DFT-PBEsol run on Zr2AlC [R-3m], (11-20) facet, 4.9 Å thin film finished: DOS near EF (about ±0.2 eV) = 0.786 states/eV per atom
DFT (LDA) run on RuTlOCl4 [C2/m], free-standing 2D crystal, 2 layers thick finished: DOS near EF (about ±0.2 eV) = 0.406 states/eV per atom
r2SCAN+D3(BJ)-ATM run on MgRh3In2 [P-3m1], (10-10) facet, 15.5 Å thin film finished: DOS near EF (about ±0.2 eV) = 0.378 states/eV per atom
HSE12s run on RuIr [P-6m2], (11-20) surface, 5.4 Å film finished: DOS near EF (about ±0.2 eV) = 0.934 states/eV per atom